According to r²SCAN shifted to the HSE06 gap, KBeAs (Pnma) has a refractive index at 589 nm for light polarized along a of 2.43, a n (E ∥ b, λ = 589 nm) of 3.04 and a refractive index nc at 589 nm of 2.62.
At the r²SCAN level, Ba5Ga5Sn (P-6m2) shows a volume of 31.4 Å^3/atom.
At the r²SCAN level, Ba2MgTaO6 (Fm-3m) shows a mean atomic spin moment of oxygen including its induced spin density of 0.17 μB.
According to r²SCAN, CaPtInGa (C2/m) has an avg. Bader charge (Ca) of 1.40 e, an avg. Bader charge (Pt) of -1.58 e, an avg. Bader charge (In) of 0.09 e and an avg. Bader charge (Ga) of 0.09 e.
At the r²SCAN level, Cs2SnGe3O9 (P63/m) shows a bulk modulus K of 73 GPa.
According to r²SCAN+U, Fr2LiCr3F12 (R-3m) has a Cr-site μ_spin magnitude (incl. SOC) of 2.37 μB and a net spin moment μS from a spin-orbit calculation of 9.00 μB per formula unit.
At the r²SCAN+U level, Cr3B7O13Br (F-43c) shows an E above hull of 0.0 meV/atom and a density ρ of 3.86 g/cm³.
At the r²SCAN level, Mg2Zr3Au3 (P63/mcm) shows an energy width ΔE of the hyperbolic window of 0.00 eV and a mean ε2 over 800–2500 nm (interband only, no Drude term) of 41.
At the r²SCAN+U+rVV10 shifted to the HSE06 gap level, V2Cl3F (C2/m) shows a photon energy at which the direct absorption coefficient reaches 1 μm⁻¹ of 4.40 eV, a calculated optical absorption onset relative to Eg of 0.16 eV, a photon energy at which the direct absorption coefficient reaches 10 μm⁻¹ of 5.56 eV, a 589 nm absorption coefficient due to k-conserving transitions of 0.00 per μm and an ideal solar cell efficiency for a 0.5 μm thick absorber with direct absorption only of 0.0 %.
At the r²SCAN level, Ca2Co12As7 (P-6) shows a net spin moment of 0.39 μB per atom.
According to r²SCAN, C26H28O4 (P-1) has an Eg (r2SCAN, no SOC) of 2.73 eV.
At the r²SCAN level, SrCu2Se2 (P-3m1) shows a conduction-band effective mass of 0.15 m₀.